First-principles data

rev-vdW-DF2 predicts that a 5-layer stack of WS2 in AbA BcB CaC BcB AbA stacking (bottom-up stacking notation, uppercase anions) (remark: not checked against measurements) has a V_2 − V_1 (mean electrostatic potential at each layer's atoms, layers numbered from the bottom) of -52.2 mV, a V_3 − V_2 (mean electrostatic potential at each layer's atoms, layers numbered from the bottom) of -60.2 mV, a V_4 − V_3 (mean electrostatic potential at each layer's atoms, layers numbered from the bottom) of 60.2 mV and a V_5 − V_4 (mean electrostatic potential at each layer's atoms, layers numbered from the bottom) of 52.2 mV.
optB86b-vdW predicts that 3-layer MoSe2 with AbA BcB CbC stacking (bottom-up stacking notation, uppercase anions) (remark: not checked against measurements) has a V_2 − V_1 (mean electrostatic potential at each layer's atoms, layers numbered from the bottom) of -41.2 mV and a V_3 − V_2 (mean electrostatic potential at each layer's atoms, layers numbered from the bottom) of -10.5 mV.
LDA gives a 5-layer stack of BN in Ab Bc Ca Bc Cb stacking (sites lettered from the bottom, anions in capitals) (remark: not checked against measurements) a V_2 − V_1 (mean electrostatic potential at each layer's atoms, layers numbered from the bottom) of 163.4 mV, a V_3 − V_2 (mean electrostatic potential at each layer's atoms, layers numbered from the bottom) of 141.9 mV, a V_4 − V_3 (mean electrostatic potential at each layer's atoms, layers numbered from the bottom) of -139.5 mV and a V_5 − V_4 (mean electrostatic potential at each layer's atoms, layers numbered from the bottom) of -19.6 mV.
rev-vdW-DF2 predicts that 5-layer WSe2 with AbA BcB AbA BcB AbA stacking (bottom-up stacking notation, uppercase anions) (remark: not checked against measurements) has a V_2 − V_1 (mean electrostatic potential at each layer's atoms, layers numbered from the bottom) of -40.7 mV, a V_3 − V_2 (mean electrostatic potential at each layer's atoms, layers numbered from the bottom) of 50.1 mV, a V_4 − V_3 (mean electrostatic potential at each layer's atoms, layers numbered from the bottom) of -50.1 mV and a V_5 − V_4 (mean electrostatic potential at each layer's atoms, layers numbered from the bottom) of 40.7 mV.
optB86b-vdW gives a 3-layer stack of GaS in AbbA BaaB AbbA stacking (bottom-up stacking notation, uppercase anions) (remark: not checked against measurements) a V_2 − V_1 (mean electrostatic potential at each layer's atoms, layers numbered from the bottom) of 7.1 mV and a V_3 − V_2 (mean electrostatic potential at each layer's atoms, layers numbered from the bottom) of -7.1 mV.
r2SCAN+rVV10 gives a 4-layer stack of H-MoTe2 in AbA CaC BcB CbC stacking (bottom-up stacking notation, uppercase anions) (remark: not checked against measurements) a V_2 − V_1 (mean electrostatic potential at each layer's atoms, layers numbered from the bottom) of 57.2 mV, a net electron transfer from layer 1 to the overlying layer 2 of -1.64 ×10¹² cm⁻², a V_3 − V_2 (mean electrostatic potential at each layer's atoms, layers numbered from the bottom) of 51.9 mV, a net electron transfer from layer 2 to the overlying layer 3 of -1.61 ×10¹² cm⁻², a V_4 − V_3 (mean electrostatic potential at each layer's atoms, layers numbered from the bottom) of -5.4 mV and a net electron transfer from layer 3 to the overlying layer 4 of 0.09 ×10¹² cm⁻².
optB86b-vdW gives an 8-layer stack of MoS2 in AbA BcB CaC AbA BcB CaC AbA BcB stacking (sites lettered from the bottom, anions in capitals) (remark: not checked against measurements) a V_2 − V_1 (mean electrostatic potential at each layer's atoms, layers numbered from the bottom) of -50.4 mV, a V_3 − V_2 (mean electrostatic potential at each layer's atoms, layers numbered from the bottom) of -59.4 mV, a V_4 − V_3 (mean electrostatic potential at each layer's atoms, layers numbered from the bottom) of -59.5 mV, a V_5 − V_4 (mean electrostatic potential at each layer's atoms, layers numbered from the bottom) of -59.8 mV, a V_6 − V_5 (mean electrostatic potential at each layer's atoms, layers numbered from the bottom) of -59.5 mV and a V_7 − V_6 (mean electrostatic potential at each layer's atoms, layers numbered from the bottom) of -59.7 mV.
rev-vdW-DF2 predicts that a stack of α-In2Se3 (fourfold side down), α-In2Se3 (fourfold side up) and α-In2Se3 (fourfold side down) (bottom to top) in AbBcA BaCcB CaAbC stacking (bottom-up stacking notation, uppercase anions) (remark: not checked against measurements) has a V_2 − V_1 (mean electrostatic potential at each layer's atoms, layers numbered from the bottom) of 38.4 mV and a V_3 − V_2 (mean electrostatic potential at each layer's atoms, layers numbered from the bottom) of -30.3 mV.
rev-vdW-DF2 gives a stack of α-In2Se3-type In2S3 (fourfold side down), α-In2Se3-type In2S3 (fourfold side down) and α-In2Se3-type In2S3 (fourfold side up) (bottom to top) in AbBcA BaAcB AcBbA stacking (bottom-up stacking notation, uppercase anions) (remark: not checked against measurements; rough, as the gap is nearly or fully closed) a V_2 − V_1 (mean electrostatic potential at each layer's atoms, layers numbered from the bottom) of -1122.4 mV and a V_3 − V_2 (mean electrostatic potential at each layer's atoms, layers numbered from the bottom) of 82.2 mV.
rev-vdW-DF2 with spin-orbit coupling gives a 3-layer stack of InSe in AbbA BccB AbbA stacking (bottom-up stacking notation, uppercase anions) (remark: not checked against measurements) a V_2 − V_1 (mean electrostatic potential at each layer's atoms, layers numbered from the bottom) of 7.4 mV and a V_3 − V_2 (mean electrostatic potential at each layer's atoms, layers numbered from the bottom) of -7.4 mV.